[r2SCAN+rVV10] LaPS4 (P21/m): electron effective mass = 0.70 m_e
[r2SCAN] YScPd2Sb2 (Pm): mean Bader charge (Y) = 1.73 e, mean Bader charge (Sc) = 1.64 e, mean Bader charge (Pd) = -1.09 e, mean Bader charge (Sb) = -0.59 e
[r2SCAN] LaMgGa (P-62m) (remark: metallic, and in good metals electrons carry most of the heat): bulk over shear modulus = 1.43, longitudinal sound speed = 4.51 km/s, transverse sound speed = 2.72 km/s, mean sound speed = 3.01 km/s, Debye temperature = 304 K, minimum lattice thermal conductivity = 0.64 W/(m K)
[r2SCAN] Ba2ZnO2F2 (I4/mmm): energy above hull = 66 meV/atom, cohesive energy = 4.88 eV/atom, density = 5.93 g/cm³